Simulation summary

* Ge4Se3Te (No. 36), freestanding sheet, 1 monolayer: HSE06@PBE electron affinity 3.25 eV